First-principles data

| compound | symmetry | method | result |
|---|---|---|---|
| La8P4Se3 | C2/m | r²SCAN+rVV10 | mean Bader charge (La) 1.51 e; mean Bader charge (P) -1.85 e; mean Bader charge (Se) -1.47 e |
| LaMg7Cu5 | Imm2 | r²SCAN | mean Bader charge (La) 1.04 e; mean Bader charge (Mg) 1.24 e; mean Bader charge (Cu) -1.94 e |
| Ag4Zn | C2/m, no. 12 | r²SCAN | mean Bader charge (Ag) -0.07 e; mean Bader charge (Zn) 0.30 e |
| AlCr4Se8 | F-43m, no. 216 | r²SCAN | mean Bader charge (Al) 2.21 e; mean Bader charge (Cr) 1.25 e; mean Bader charge (Se) -0.90 e |
| Sc2Al3Ge | R-3m | r²SCAN | mean Bader charge (Sc) 1.33 e; mean Bader charge (Al) -0.13 e; mean Bader charge (Ge) -2.28 e |
| Mg2NiPd | Fm-3m, no. 225 | r²SCAN | mean Bader charge (Mg) 1.57 e; mean Bader charge (Ni) -1.21 e; mean Bader charge (Pd) -1.94 e |
| Ni2Pd5Pt2 | C2/m, no. 12 | r²SCAN | mean Bader charge (Ni) 0.45 e; mean Bader charge (Pd) -0.05 e; mean Bader charge (Pt) -0.33 e |
| AgBa2Ge3Pt4 | P-4m2, no. 115 | r²SCAN | mean Bader charge (Ba) 1.32 e; mean Bader charge (Pt) -0.89 e; mean Bader charge (Ag) 0.00 e; mean Bader charge (Ge) 0.30 e |
| C2GeMo4Zn | P-6m2, no. 187 | r²SCAN | mean Bader charge (Mo) 0.91 e; mean Bader charge (Zn) -0.20 e; mean Bader charge (Ge) -0.47 e; mean Bader charge (C) -1.48 e |
| Cl12In5Ti2 | C2/m, no. 12 | r²SCAN+U+rVV10 | mean Bader charge (In) 0.90 e; mean Bader charge (Ti) 1.90 e; mean Bader charge (Cl) -0.69 e |
| CeHN | F-43m, no. 216 | r²SCAN | mean Bader charge (Ce) 2.04 e; mean Bader charge (N) -1.49 e; mean Bader charge (H) -0.56 e |
| Ca3Rh2H | C2/c | r²SCAN | mean Bader charge (Ca) 1.26 e; mean Bader charge (Rh) -1.67 e; mean Bader charge (H) -0.45 e |